{"formula": "orthorhombic SrCuO2", "xc": "r2SCAN+rVV10", "formation energy from the elements [eV per atom]": -2.0}
{"formula": "PoSeS", "sg": "Cm, monoclinic", "xc": "r2SCAN+D4", "formation energy from the elements [eV per atom]": 0.0}
{"formula": "InCr5S8", "sg": "C2/m", "xc": "r²SCAN", "formation energy from the elements [eV per atom]": -1.0}
{"formula": "cubic GaMo4S8", "xc": "GGA-PBEsol", "formation energy from the elements [eV per atom]": -0.9}